DFT results

Mg4Au3Ga in P4/mmm, Si substituting for Ga, 1 in 4; r2SCAN meta-GGA (remark: doubtful); energy of substitution 0.82 eV